Relaxed structures from a DFT study of these cases:
- an In vacancy with added H near the interface of amorphous HfO2 on amorphous In2O3
- an In vacancy near the interface of amorphous HfO2 on amorphous In2O3

They can include metastable forms and reference structures, such as a clean host or a free molecule. Learned potentials proposed many of the starting structures, and made any amorphous part.

A periodic cell (HHf40In51O158, charge -2), relaxed in r2SCAN:
250
Lattice="11 0 0 0 11 0 0 0 26.2338" pbc="T T T"
O 10.917 9.518 0.035
O 9.535 7.178 0.248
Hf 7.732 8.21 0.193
O 5.889 9.527 0.21
Hf 5.504 5.576 0.286
O 0.009 4.623 0.418
In 9.866 0.269 0.598
O 1.104 0.856 0.573
O 3.865 6.583 0.609
O 7.761 0.906 0.73
In 1.796 5.78 0.665
O 2.737 3.737 0.995
O 2.855 9.694 1.131
In 5.758 0.402 1.358
In 0.789 2.949 1.419
O 3.802 1.32 1.579
In 4.437 8.393 1.564
O 6.511 7.328 1.705
O 8.702 9.379 1.658
O 9.938 2.012 1.861
In 7.964 2.903 2.022
In 10.712 8.387 1.95
O 5.577 4.699 2.066
O 1.485 7.312 2.179
In 2.162 0.17 2.456
O 6.117 2.083 2.607
In 4.2 3.143 2.665
O 1.034 4.793 2.889
O 8.258 4.758 3.021
O 5.652 10.133 3.099
O 0.234 10.213 3.129
O 1.398 1.973 3.286
In 7.506 9.132 3.315
In 6.506 5.968 3.461
O 4.288 7.535 3.512
In 10.165 5.346 3.625
O 9.914 7.449 3.713
In 10.307 1.398 3.88
In 2.386 6.493 3.865
O 8.274 1.994 4.042
O 3.506 4.577 4.17
In 6.36 0.957 4.501
O 2.742 10.537 4.461
O 4.327 2.075 4.569
O 7.122 7.596 4.575
O 10.438 3.412 4.692
In 1.585 3.633 4.659
O 7.95 10.433 4.865
In 4.317 9.051 5.008
In 0.889 9.653 5.139
O 6.445 5.016 5.407
O 2.304 8.06 5.406
In 8.34 3.554 5.507
O 1.264 5.598 5.593
O 10.709 0.468 5.681
O 9.276 5.462 5.718
In 8.946 7.486 5.676
In 4.827 3.725 5.789
In 3.234 0.913 6.046
O 5.159 10.816 5.999
O 6.702 2.389 6.158
O 1.824 2.566 6.43
O 10.392 8.843 6.449
In 9.01 10.513 6.626
O 4.716 7.986 6.816
In 10.791 4.88 7.092
In 2.655 6.704 7.075
O 4.199 5.186 7.215
In 6.051 6.284 7.178
O 7.644 7.801 7.294
O 4.242 2.33 7.406
O 9.662 3.01 7.362
O 1.911 10.849 7.421
In 0.351 1.509 7.522
In 6.001 1.238 7.736
O 7.461 10.715 8.019
O 1.626 4.995 8.165
In 5.915 9.153 8.253
O 10.183 6.444 8.355
O 10.177 10.969 8.378
In 2.981 3.53 8.526
O 7.359 4.945 8.556
In 0.288 9.075 8.578
O 1.752 7.635 8.681
O 4.681 10.853 8.827
In 8.317 6.941 9.156
O 5.985 7.235 9.188
O 1.549 2.059 9.326
In 8.702 3.3 9.301
In 2.672 0.218 9.448
O 6.608 2.21 9.518
O 9.541 8.712 9.724
O 10.508 4.19 9.83
In 0.746 5.957 9.817
In 8.692 10.656 10.024
O 4.054 4.057 10.193
In 6.058 4.352 10.154
O 1.356 9.904 10.323
O 6.584 9.684 10.366
O 9.361 1.653 10.565
In 5.653 0.565 10.713
In 0.383 2.792 11.097
O 3.685 0.86 11.205
O 7.845 4.029 11.24
O 7.958 7.056 11.236
O 3.659 7.323 11.236
In 5.791 7.774 11.261
O 1.64 4.755 11.504
O 0.468 7.175 11.51
In 2.079 8.545 11.688
O 5.77 5.68 11.81
In 9.635 8.186 11.894
In 3.654 5.322 11.961
O 8.866 10.101 12.071
O 6.713 0.963 12.396
In 8.316 2.335 12.377
O 1.189 1.747 12.764
O 10.193 3.6 12.764
In 7.759 5.539 12.801
In 3.235 2.016 12.854
In 0.221 5.445 13.049
O 4.372 3.649 13.145
O 5.769 8.718 13.176
H 10.505 10.025 13.32
O 9.495 6.671 13.447
O 0.003 9.193 13.419
In 7.281 10.173 13.411
O 2.98 9.041 13.476
O 7.156 3.513 14.049
O 9.209 1.559 14.07
O 3.955 6.076 14.158
O 1.352 4.11 14.348
O 3.676 0.91 14.526
Hf 0.076 2.507 14.506
O 6.757 6.01 14.576
In 2.053 10.446 14.645
O 0.808 6.627 14.723
Hf 4.416 8.111 14.701
Hf 5.361 4.347 14.792
O 8.524 9.045 14.889
O 6.876 0.367 15.177
Hf 10.401 8.063 15.217
O 0.512 0.603 15.26
Hf 2.359 5.535 15.513
Hf 7.955 2.264 15.554
O 9.643 3.665 15.595
O 1.146 8.916 15.776
O 3.535 3.879 15.92
O 5.973 8.364 15.904
O 3.734 9.788 16.035
Hf 4.865 0.616 16.155
O 5.868 2.659 16.191
O 9.277 6.559 16.331
O 3.285 7.22 16.311
Hf 7.145 6.891 16.393
O 9.103 0.902 16.64
O 0.82 2.556 16.643
Hf 8.072 10.155 16.561
O 5.672 5.404 16.679
O 10.04 9.469 16.956
Hf 0.097 0.794 17.346
Hf 9.409 4.734 17.251
O 1.718 5.126 17.391
Hf 2.298 8.621 17.354
O 8.009 3.276 17.455
O 6.181 10.708 17.476
O 3.623 1.197 17.592
Hf 2.528 3.167 17.618
O 7.806 8.413 17.776
Hf 6.215 4.031 17.959
O 1.482 10.442 17.984
O 7.622 5.662 18.217
O 0.671 7.556 18.157
O 4.383 3.463 18.546
O 10.59 4.501 18.81
Hf 9.939 8.654 18.821
O 8.437 10.43 18.839
O 1.507 1.724 18.969
O 10.087 1.59 19.055
Hf 6.541 9.706 19.134
O 3.21 9.066 19.218
Hf 2.908 0.202 19.369
Hf 1.2 5.877 19.355
O 5.831 7.869 19.423
O 2.113 3.942 19.64
O 3.16 6.264 19.618
O 9.088 7.189 19.892
O 4.958 10.805 19.897
Hf 0.236 2.97 20.117
O 6.131 4.503 20.064
Hf 7.158 6.421 20.17
O 10.474 9.918 20.281
Hf 8.945 0.641 20.419
Hf 4.073 3.727 20.502
Hf 4.028 7.682 20.535
O 7.208 1.832 20.595
O 0.529 7.459 20.684
O 3.653 1.759 20.805
O 7.156 10.275 21.078
O 0.283 4.961 21.208
O 1.937 10.777 21.221
O 9.58 2.54 21.342
O 8.413 5.179 21.31
Hf 5.615 0.825 21.52
O 5.5 6.653 21.547
Hf 0.855 9.134 21.75
Hf 7.452 3.518 21.824
Hf 9.902 6.57 21.837
O 1.088 2.511 22.004
O 3.196 4.758 21.999
O 7.821 7.648 21.969
O 5.378 2.901 22.142
O 2.801 8.072 22.083
O 9.33 0.163 22.371
O 10.029 8.56 22.659
O 4.276 10.957 22.729
Hf 2.482 1.095 22.818
Hf 8.056 9.594 22.872
Hf 1.317 4.487 23.029
O 6.49 4.786 23.244
Hf 10.249 1.826 23.265
O 0.616 6.483 23.27
Hf 6.562 6.804 23.374
O 6.808 0.333 23.535
O 8.219 2.781 23.493
Hf 4.457 4.426 23.609
O 6.196 8.835 23.653
O 0.824 0.623 23.803
O 3.013 2.845 23.827
O 1.178 9.056 23.843
O 9.149 6.327 23.885
O 10.752 3.693 24.018
Hf 2.662 7.33 24.041
O 4.626 6.445 24.058
O 2.519 5.262 24.506
Hf 5.066 10.327 24.53
Hf 10.496 7.903 24.694
O 8.623 9.074 24.806
O 3.157 0.446 24.87
O 3.562 8.941 24.9
O 9.392 1.147 25.005
Hf 7.465 1.794 25.089
In 9.418 4.813 25.34
O 4.97 3.933 25.525
O 6.907 6.601 25.463
O 5.503 1.183 25.565
O 1.315 7.417 25.642
Hf 1.838 10.084 25.585
In 3.551 2.27 25.872
O 7.892 3.607 26.169

A periodic cell (HHf40In51O158, charge +2), relaxed in r2SCAN:
250
Lattice="11 0 0 0 11 0 0 0 26.2338" pbc="T T T"
O 10.877 9.486 0.004
O 9.525 7.113 0.222
Hf 7.715 8.14 0.192
Hf 5.651 5.418 0.328
O 5.841 9.441 0.262
O 0.005 4.596 0.451
In 1.848 5.701 0.547
O 3.958 6.4 0.523
In 9.829 0.232 0.598
O 1.078 0.815 0.569
O 7.731 0.891 0.738
O 2.744 3.676 0.991
O 2.814 9.658 1.099
In 5.746 0.316 1.396
In 0.796 2.902 1.396
In 4.317 8.254 1.385
O 3.81 1.263 1.595
O 8.7 9.337 1.628
O 6.598 7.15 1.661
O 9.936 1.986 1.859
In 10.763 8.312 1.872
In 7.95 2.833 2.04
O 5.625 4.565 2.116
O 1.561 7.239 2.082
In 2.165 0.132 2.435
O 6.134 1.984 2.656
In 4.223 3.04 2.707
O 1.069 4.756 2.925
O 0.261 10.147 3.07
O 8.26 4.634 3.163
O 5.684 10.12 3.227
O 1.427 1.944 3.275
In 7.528 9.083 3.282
O 4.327 7.43 3.37
In 6.474 5.921 3.468
In 10.19 5.313 3.597
O 9.992 7.422 3.678
In 2.416 6.4 3.784
In 10.36 1.388 3.866
O 8.321 1.891 4.072
O 3.561 4.468 4.201
In 6.426 0.875 4.538
O 7.142 7.549 4.539
O 2.792 10.494 4.452
O 4.424 1.943 4.652
O 10.468 3.384 4.747
In 1.611 3.589 4.667
In 4.342 8.967 4.839
O 7.979 10.318 4.9
In 0.916 9.548 5.012
O 2.348 7.995 5.301
In 8.338 3.578 5.392
O 6.45 4.958 5.419
O 10.867 0.457 5.644
O 1.337 5.565 5.602
In 8.985 7.51 5.61
O 9.293 5.481 5.702
In 4.857 3.635 5.831
In 3.303 0.813 6.072
O 6.771 2.354 6.183
O 5.225 10.612 6.156
O 1.979 2.557 6.435
O 10.463 8.836 6.429
In 9.146 10.554 6.543
O 4.724 7.805 6.653
In 10.812 4.949 7.046
In 2.713 6.656 7.009
In 6.124 6.229 7.145
O 7.658 7.809 7.211
O 4.265 5.095 7.295
In 0.462 1.601 7.486
O 4.3 2.198 7.521
O 9.766 3.069 7.459
O 2.045 10.837 7.516
In 6.131 1.264 7.808
In 5.922 9.221 7.783
O 7.604 10.724 8.014
O 1.633 4.979 8.173
O 10.342 0.036 8.268
O 10.173 6.481 8.376
In 3.048 3.554 8.519
In 0.464 9.165 8.502
O 7.336 5.093 8.633
O 1.826 7.635 8.633
O 4.97 10.767 9.038
In 8.341 7.136 9.145
O 6.115 7.674 9.206
In 8.795 3.461 9.339
In 2.842 0.274 9.445
O 1.619 2.091 9.364
O 6.757 2.25 9.568
In 0.782 6.034 9.766
O 9.675 8.879 9.754
In 8.928 10.866 9.79
O 10.526 4.326 10.025
In 6.081 4.345 10.177
O 4.093 3.983 10.252
O 1.456 9.981 10.289
O 9.453 1.709 10.624
In 5.781 0.707 10.791
O 7.142 9.914 10.806
In 0.492 2.845 11.099
O 3.78 0.84 11.243
O 3.694 7.314 11.19
In 5.796 7.79 11.249
O 7.866 4.079 11.278
O 8.016 7.142 11.265
O 1.687 4.81 11.513
O 0.49 7.246 11.508
In 2.158 8.574 11.576
O 5.798 5.729 11.778
O 8.235 10.034 11.848
In 9.666 8.313 11.877
In 3.683 5.339 11.958
In 8.326 2.397 12.402
O 6.637 1.11 12.577
In 3.366 2.029 12.846
O 10.203 3.639 12.777
In 7.748 5.607 12.822
O 1.302 1.975 12.882
In 0.176 5.524 12.866
O 5.623 8.77 13.124
O 4.417 3.701 13.153
O 9.532 6.671 13.495
O 2.863 9.028 13.457
O 10.498 9.298 13.495
In 7.008 10.241 13.582
O 9.224 1.626 14.094
O 7.195 3.62 14.103
O 3.901 6.094 14.163
O 3.709 0.916 14.535
Hf 0.017 2.641 14.476
O 1.05 4.539 14.474
O 6.673 6.12 14.547
H 10.713 10.88 14.484
In 2.128 10.492 14.645
Hf 4.321 8.096 14.691
Hf 5.364 4.404 14.804
O 0.333 0.415 15.038
O 0.97 7.157 14.962
O 8.17 9.024 14.975
Hf 10.051 8.159 15.081
O 6.837 0.466 15.272
Hf 7.929 2.346 15.594
Hf 2.385 5.533 15.605
O 1.074 8.51 15.568
O 9.639 3.678 15.689
O 3.464 3.87 15.88
O 5.787 8.407 15.938
O 3.572 9.797 16.038
Hf 4.842 0.697 16.224
O 5.816 2.699 16.194
O 9.141 6.581 16.283
O 0.93 2.34 16.437
Hf 7.032 6.973 16.405
O 3.257 7.238 16.364
O 9.092 0.959 16.63
Hf 8 10.248 16.643
O 5.596 5.439 16.662
O 10.002 9.502 16.846
Hf 9.309 4.811 17.295
Hf 0.02 0.812 17.415
O 1.66 5.07 17.409
O 7.939 3.315 17.479
Hf 2.269 8.583 17.451
O 6.103 10.732 17.52
O 3.603 1.218 17.65
Hf 2.478 3.14 17.649
O 7.753 8.456 17.761
O 1.449 10.425 17.774
Hf 6.146 4.08 17.978
O 7.531 5.712 18.209
O 0.619 7.558 18.157
O 4.304 3.517 18.519
O 10.538 4.485 18.791
Hf 9.87 8.643 18.773
O 8.393 10.455 18.813
O 1.419 1.701 18.909
O 10.03 1.589 19.056
O 3.132 9.079 19.206
Hf 6.487 9.698 19.174
Hf 2.871 0.197 19.399
Hf 1.141 5.857 19.391
O 5.773 7.867 19.377
O 3.088 6.297 19.56
O 2.057 3.909 19.65
O 9.035 7.209 19.864
O 4.891 10.743 19.947
Hf 0.171 2.969 20.15
O 6.072 4.493 20.059
Hf 7.109 6.422 20.19
O 10.457 9.898 20.2
Hf 8.879 0.641 20.442
Hf 4.032 3.702 20.511
Hf 3.99 7.665 20.528
O 7.154 1.819 20.596
O 0.485 7.419 20.683
O 3.609 1.734 20.762
O 7.143 10.265 21.07
O 0.228 4.925 21.201
O 1.873 10.785 21.193
O 8.38 5.155 21.263
O 9.521 2.521 21.35
O 5.45 6.657 21.495
Hf 5.582 0.806 21.56
Hf 0.807 9.116 21.722
Hf 7.408 3.511 21.83
Hf 9.857 6.545 21.84
O 1.036 2.487 22.001
O 3.15 4.744 21.979
O 7.773 7.618 21.968
O 2.751 8.095 22.037
O 5.319 2.877 22.138
O 9.31 0.134 22.362
O 9.99 8.539 22.627
O 4.214 10.94 22.733
Hf 2.425 1.082 22.837
Hf 8.03 9.569 22.884
Hf 1.281 4.457 23.04
O 6.43 4.794 23.192
O 0.619 6.466 23.234
Hf 10.195 1.812 23.291
Hf 6.469 6.812 23.364
O 6.752 0.344 23.507
O 8.166 2.785 23.509
Hf 4.409 4.413 23.609
O 6.156 8.844 23.638
O 0.775 0.616 23.829
O 2.959 2.834 23.816
O 1.143 9.053 23.807
O 9.176 6.291 23.871
O 4.537 6.453 23.928
O 10.72 3.675 24.035
Hf 2.614 7.323 23.992
O 2.484 5.238 24.519
Hf 5.016 10.31 24.527
Hf 10.474 7.876 24.667
O 8.591 9.028 24.791
O 3.121 0.434 24.866
O 3.527 8.911 24.901
O 9.327 1.138 25.014
Hf 7.407 1.8 25.106
In 9.408 4.816 25.378
O 6.877 6.566 25.4
O 4.997 3.86 25.483
O 5.481 1.11 25.595
O 1.296 7.4 25.614
Hf 1.787 10.074 25.562
In 3.553 2.233 25.875
O 7.812 3.655 26.212

A periodic cell (HHf40In51O158, charge +2), relaxed in r2SCAN:
250
Lattice="11 0 0 0 11 0 0 0 26.2338" pbc="T T T"
O 10.882 9.491 0.001
O 9.527 7.125 0.224
Hf 7.718 8.152 0.185
Hf 5.644 5.427 0.32
O 5.847 9.452 0.253
O 0.002 4.601 0.451
In 1.847 5.704 0.541
O 3.954 6.41 0.523
In 9.832 0.236 0.591
O 1.083 0.818 0.564
O 7.733 0.896 0.732
O 2.744 3.68 0.987
O 2.821 9.656 1.101
In 5.747 0.323 1.386
In 0.797 2.905 1.391
In 4.334 8.26 1.388
O 3.809 1.266 1.588
O 8.7 9.344 1.626
O 6.586 7.175 1.664
O 9.939 1.988 1.854
In 10.757 8.312 1.865
In 7.951 2.833 2.029
O 5.62 4.572 2.107
O 1.551 7.236 2.081
In 2.167 0.133 2.431
O 6.131 1.991 2.65
In 4.22 3.043 2.699
O 1.065 4.751 2.925
O 0.259 10.148 3.063
O 8.252 4.632 3.164
O 5.675 10.119 3.214
O 1.426 1.942 3.272
In 7.516 9.079 3.271
O 4.324 7.423 3.372
In 6.46 5.925 3.462
In 10.186 5.311 3.591
O 9.988 7.419 3.673
In 2.411 6.396 3.778
In 10.359 1.385 3.859
O 8.319 1.885 4.061
O 3.556 4.465 4.196
O 2.787 10.488 4.448
In 6.421 0.872 4.526
O 7.134 7.548 4.534
O 4.418 1.937 4.645
O 10.462 3.382 4.747
In 1.606 3.584 4.664
In 4.333 8.962 4.835
O 7.969 10.312 4.892
In 0.909 9.542 5.001
O 2.339 7.989 5.298
In 8.326 3.58 5.371
O 6.438 4.955 5.409
O 10.865 0.453 5.638
O 1.332 5.559 5.6
In 8.979 7.507 5.598
O 9.285 5.477 5.7
In 4.848 3.628 5.825
In 3.297 0.808 6.065
O 5.22 10.607 6.148
O 6.765 2.353 6.17
O 1.976 2.551 6.431
O 10.456 8.829 6.421
In 9.143 10.551 6.529
O 4.714 7.798 6.647
In 10.807 4.939 7.041
In 2.703 6.647 7.005
In 6.11 6.22 7.134
O 7.646 7.798 7.198
O 4.255 5.086 7.291
In 0.459 1.597 7.485
O 4.295 2.19 7.519
O 9.77 3.061 7.466
O 2.044 10.83 7.513
In 6.13 1.258 7.792
In 5.919 9.215 7.768
O 7.601 10.718 8
O 1.625 4.969 8.174
O 10.341 0.025 8.257
O 10.171 6.466 8.377
In 3.044 3.547 8.521
In 0.464 9.159 8.491
O 7.324 5.083 8.626
O 1.819 7.625 8.631
O 4.975 10.754 9.029
In 8.327 7.111 9.118
O 6.104 7.67 9.196
In 8.796 3.448 9.342
In 2.839 0.27 9.439
O 1.612 2.085 9.363
O 6.76 2.246 9.55
O 9.665 8.865 9.734
In 0.78 6.024 9.771
In 8.926 10.86 9.774
O 10.516 4.323 10.044
In 6.075 4.335 10.176
O 4.086 3.983 10.254
O 1.447 9.979 10.283
O 9.451 1.692 10.625
In 5.791 0.697 10.768
O 7.183 9.903 10.805
In 0.493 2.836 11.11
O 3.791 0.849 11.218
O 7.993 7.097 11.236
O 3.67 7.311 11.196
In 5.772 7.774 11.232
O 7.861 4.065 11.278
O 1.68 4.808 11.513
O 0.484 7.244 11.518
In 2.148 8.586 11.587
O 5.787 5.721 11.779
In 9.633 8.255 11.821
O 8.254 9.998 11.869
In 3.672 5.337 11.968
In 8.338 2.39 12.414
O 6.642 1.101 12.551
In 3.382 2.016 12.836
O 10.213 3.604 12.788
In 7.737 5.589 12.815
O 1.314 1.945 12.881
In 0.163 5.497 12.877
O 5.597 8.77 13.086
O 4.402 3.706 13.164
O 10.606 9.337 13.389
O 9.537 6.727 13.478
O 2.836 9.097 13.458
H 10.345 10.26 13.549
In 6.962 10.245 13.568
O 9.227 1.582 14.094
O 7.178 3.576 14.085
O 3.909 6.121 14.158
O 3.768 0.903 14.509
Hf 0.041 2.571 14.513
O 1.058 4.537 14.479
O 6.723 6.066 14.573
Hf 4.276 8.14 14.678
In 2.074 10.562 14.655
Hf 5.367 4.381 14.813
O 0.965 7.178 14.912
O 8.283 9.111 14.875
O 0.43 0.546 15.213
Hf 10.034 8.105 15.176
O 6.835 0.458 15.263
O 1.052 8.522 15.546
Hf 7.938 2.325 15.59
Hf 2.395 5.54 15.594
O 9.606 3.678 15.651
O 5.829 8.421 15.838
O 3.472 3.881 15.88
O 3.554 9.813 16.04
Hf 4.839 0.693 16.221
O 5.824 2.702 16.2
O 9.142 6.586 16.276
O 3.255 7.266 16.341
Hf 6.995 6.953 16.418
O 0.86 2.55 16.54
Hf 8.013 10.239 16.624
O 9.093 0.944 16.65
O 5.578 5.436 16.68
O 9.979 9.415 16.85
Hf 0.074 0.862 17.349
Hf 9.317 4.782 17.283
O 1.71 5.133 17.423
Hf 2.273 8.61 17.442
O 7.951 3.299 17.486
O 6.116 10.73 17.508
O 3.581 1.228 17.626
Hf 2.485 3.175 17.668
O 7.715 8.45 17.721
O 1.419 10.42 17.826
Hf 6.161 4.072 17.987
O 0.631 7.567 18.146
O 7.548 5.702 18.203
O 4.328 3.506 18.535
O 10.55 4.505 18.777
Hf 9.908 8.659 18.812
O 8.414 10.426 18.809
O 1.443 1.716 18.917
O 10.041 1.603 19.048
O 3.152 9.083 19.189
Hf 6.497 9.696 19.161
Hf 2.872 0.209 19.396
Hf 1.155 5.875 19.385
O 5.778 7.865 19.368
O 3.101 6.304 19.584
O 2.066 3.928 19.652
O 9.022 7.235 19.86
O 4.901 10.754 19.931
Hf 0.175 2.977 20.136
O 6.086 4.502 20.064
Hf 7.112 6.428 20.193
O 10.459 9.928 20.238
Hf 8.901 0.646 20.422
Hf 4.045 3.708 20.518
Hf 3.998 7.684 20.53
O 7.165 1.824 20.586
O 0.466 7.454 20.66
O 3.615 1.74 20.767
O 7.145 10.265 21.062
O 0.234 4.946 21.193
O 1.888 10.786 21.191
O 9.528 2.536 21.346
O 8.392 5.165 21.258
Hf 5.592 0.81 21.547
O 5.457 6.673 21.498
Hf 0.813 9.131 21.735
Hf 7.422 3.515 21.822
Hf 9.861 6.558 21.838
O 1.043 2.499 21.992
O 3.159 4.752 21.982
O 7.781 7.62 21.971
O 2.75 8.101 22.036
O 5.332 2.882 22.134
O 9.303 0.154 22.359
O 9.991 8.552 22.634
O 4.224 10.947 22.726
Hf 2.435 1.091 22.828
Hf 8.034 9.582 22.876
Hf 1.284 4.468 23.028
O 6.438 4.802 23.186
O 0.625 6.482 23.222
Hf 10.202 1.82 23.281
Hf 6.476 6.818 23.366
O 6.759 0.35 23.505
O 8.174 2.797 23.508
Hf 4.418 4.418 23.607
O 6.16 8.851 23.634
O 0.78 0.619 23.81
O 2.969 2.839 23.813
O 1.148 9.058 23.814
O 9.183 6.298 23.872
O 4.544 6.457 23.935
O 10.729 3.683 24.029
Hf 2.618 7.328 23.992
O 2.484 5.244 24.515
Hf 5.021 10.317 24.52
Hf 10.476 7.885 24.667
O 8.592 9.039 24.79
O 3.123 0.437 24.86
O 3.533 8.916 24.898
O 9.336 1.147 25.01
Hf 7.414 1.802 25.096
In 9.411 4.813 25.368
O 6.884 6.571 25.404
O 4.998 3.866 25.483
O 5.483 1.119 25.588
O 1.298 7.403 25.611
Hf 1.795 10.077 25.564
In 3.553 2.238 25.869
O 7.816 3.657 26.207

A periodic cell (HHf40In51O158, charge +2), relaxed in r2SCAN:
250
Lattice="11 0 0 0 11 0 0 0 26.2338" pbc="T T T"
O 10.881 9.494 -0.002
O 9.528 7.129 0.223
Hf 7.718 8.155 0.182
O 5.848 9.456 0.25
Hf 5.647 5.428 0.318
O 10.998 4.605 0.447
In 1.847 5.703 0.53
O 3.956 6.409 0.52
In 9.831 0.24 0.592
O 1.079 0.821 0.566
O 7.73 0.902 0.732
O 2.738 3.681 0.989
O 2.818 9.655 1.103
In 5.742 0.327 1.384
In 0.79 2.909 1.393
In 4.335 8.261 1.378
O 3.803 1.268 1.589
O 8.702 9.352 1.619
O 6.582 7.179 1.657
O 9.933 1.994 1.859
In 10.761 8.314 1.86
In 7.942 2.838 2.021
O 5.617 4.578 2.108
O 1.55 7.227 2.076
In 2.16 0.135 2.43
O 6.124 1.995 2.646
In 4.218 3.048 2.697
O 1.047 4.744 2.928
O 0.26 10.143 3.061
O 8.234 4.639 3.17
O 5.676 10.124 3.213
O 1.414 1.943 3.276
In 7.527 9.098 3.27
O 4.334 7.415 3.367
In 6.417 5.957 3.464
In 10.174 5.321 3.581
O 9.983 7.427 3.667
In 2.409 6.395 3.772
In 10.348 1.399 3.87
O 8.308 1.896 4.052
O 3.548 4.472 4.191
O 2.788 10.492 4.448
In 6.415 0.881 4.526
O 7.13 7.569 4.529
O 4.414 1.95 4.644
In 1.601 3.582 4.662
O 10.45 3.392 4.776
In 4.336 8.966 4.825
O 7.978 10.33 4.891
In 0.909 9.545 5
In 8.285 3.616 5.324
O 2.341 7.99 5.283
O 6.414 4.983 5.41
O 10.865 0.456 5.64
O 1.336 5.561 5.596
In 8.972 7.518 5.596
O 9.269 5.489 5.686
In 4.835 3.642 5.83
In 3.301 0.812 6.066
O 5.226 10.62 6.138
O 6.761 2.376 6.164
O 1.978 2.548 6.428
O 10.457 8.831 6.422
In 9.146 10.554 6.537
O 4.713 7.811 6.637
In 10.8 4.929 7.004
In 2.698 6.648 6.995
In 6.103 6.236 7.156
O 7.652 7.815 7.202
O 4.244 5.097 7.301
In 0.465 1.598 7.493
O 4.299 2.202 7.519
O 9.809 3.067 7.523
O 2.046 10.832 7.513
In 6.14 1.278 7.792
In 5.922 9.229 7.758
O 7.604 10.733 8.003
O 1.601 4.939 8.172
O 10.342 0.029 8.265
O 10.143 6.41 8.377
In 3.039 3.543 8.531
In 0.47 9.168 8.491
O 7.324 5.089 8.631
O 1.797 7.609 8.607
O 4.974 10.764 9.013
In 8.334 7.131 9.127
O 6.087 7.664 9.171
In 2.845 0.259 9.442
O 1.61 2.075 9.377
In 8.817 3.487 9.362
O 6.765 2.254 9.559
O 9.676 8.864 9.732
In 0.768 6.005 9.755
In 8.931 10.858 9.787
In 6.067 4.334 10.163
O 10.493 4.352 10.188
O 4.083 3.971 10.261
O 1.457 9.965 10.279
O 9.449 1.698 10.641
In 5.795 0.698 10.759
O 7.149 9.903 10.786
In 0.493 2.792 11.131
O 3.799 0.842 11.217
O 7.992 7.153 11.236
O 3.648 7.298 11.183
In 5.746 7.783 11.205
O 7.848 4.08 11.286
O 1.695 4.754 11.547
O 0.481 7.196 11.486
In 2.108 8.555 11.596
O 5.782 5.733 11.753
O 8.228 10.01 11.846
In 9.668 8.289 11.851
In 3.674 5.332 11.979
In 8.308 2.395 12.407
O 6.645 1.084 12.552
In 3.406 2.005 12.838
In 0.134 5.444 12.832
In 7.732 5.633 12.773
O 1.337 1.943 12.905
O 10.182 3.523 12.858
O 5.574 8.741 13.078
O 4.439 3.693 13.159
O 2.834 9.075 13.445
O 10.577 9.253 13.432
O 9.532 6.639 13.457
In 6.936 10.205 13.556
H 9.63 0.522 14.128
O 9.292 1.432 14.054
O 7.209 3.445 14.102
O 3.911 6.11 14.162
O 3.717 0.873 14.506
O 1.068 4.537 14.483
Hf 0.142 2.638 14.56
O 6.73 5.979 14.556
In 1.984 10.512 14.589
Hf 4.266 8.125 14.685
Hf 5.39 4.331 14.822
O 8.208 9.058 14.889
O 0.983 7.145 14.966
Hf 10.072 8.171 15.038
O 0.449 0.606 15.245
O 6.817 0.438 15.255
O 9.583 3.588 15.636
Hf 2.419 5.545 15.609
O 1.082 8.498 15.569
Hf 7.883 2.29 15.673
O 5.825 8.378 15.831
O 3.482 3.865 15.88
O 3.531 9.808 16.026
Hf 4.783 0.617 16.213
O 5.83 2.685 16.236
O 9.139 6.543 16.239
Hf 7.038 6.928 16.391
O 3.275 7.257 16.366
O 9.081 0.904 16.623
O 0.853 2.585 16.587
Hf 7.992 10.19 16.615
O 5.601 5.419 16.674
O 9.976 9.42 16.816
Hf 9.332 4.778 17.249
Hf 0.074 0.856 17.363
O 1.738 5.133 17.436
O 7.956 3.288 17.503
Hf 2.271 8.603 17.452
O 6.089 10.683 17.493
O 3.573 1.22 17.626
Hf 2.499 3.174 17.686
O 7.724 8.421 17.732
O 1.418 10.418 17.834
Hf 6.166 4.072 18.001
O 7.567 5.69 18.199
O 0.636 7.569 18.168
O 4.337 3.501 18.549
O 10.554 4.516 18.765
Hf 9.889 8.652 18.769
O 8.396 10.424 18.798
O 1.439 1.709 18.93
O 10.028 1.608 19.035
O 3.156 9.08 19.2
Hf 6.486 9.694 19.168
Hf 2.868 0.205 19.407
Hf 1.155 5.874 19.394
O 5.78 7.864 19.38
O 3.108 6.29 19.596
O 2.067 3.922 19.663
O 9.044 7.224 19.858
O 4.901 10.766 19.929
Hf 0.168 2.98 20.133
O 6.092 4.506 20.07
Hf 7.127 6.43 20.183
O 10.453 9.909 20.211
Hf 8.895 0.64 20.414
Hf 4.044 3.713 20.529
Hf 4.002 7.672 20.54
O 7.163 1.826 20.584
O 0.493 7.434 20.689
O 3.611 1.743 20.775
O 7.142 10.271 21.063
O 0.229 4.936 21.196
O 1.882 10.786 21.194
O 9.525 2.531 21.34
O 8.391 5.167 21.266
Hf 5.591 0.815 21.549
O 5.466 6.662 21.501
Hf 0.808 9.128 21.727
Hf 7.421 3.517 21.822
Hf 9.865 6.556 21.837
O 1.037 2.495 21.992
O 3.156 4.755 21.991
O 7.784 7.627 21.961
O 2.758 8.102 22.044
O 5.331 2.885 22.136
O 9.309 0.148 22.348
O 9.994 8.551 22.632
O 4.223 10.947 22.725
Hf 2.432 1.091 22.83
Hf 8.036 9.581 22.873
Hf 1.282 4.463 23.034
O 6.44 4.796 23.198
O 0.617 6.471 23.238
Hf 10.2 1.817 23.277
Hf 6.487 6.814 23.36
O 6.76 0.35 23.505
O 8.175 2.793 23.504
Hf 4.418 4.421 23.614
O 6.163 8.848 23.633
O 0.778 0.619 23.814
O 2.963 2.84 23.815
O 1.149 9.057 23.809
O 9.17 6.302 23.869
O 4.55 6.456 23.938
O 10.725 3.679 24.03
Hf 2.622 7.329 23.992
O 2.485 5.245 24.521
Hf 5.022 10.315 24.517
Hf 10.477 7.886 24.666
O 8.594 9.039 24.786
O 3.122 0.435 24.86
O 3.535 8.915 24.901
O 9.332 1.142 25.007
Hf 7.411 1.799 25.092
In 9.407 4.816 25.362
O 6.886 6.573 25.403
O 4.992 3.864 25.489
O 5.48 1.119 25.585
O 1.302 7.413 25.613
Hf 1.794 10.073 25.562
In 3.547 2.236 25.87
O 7.811 3.662 26.203
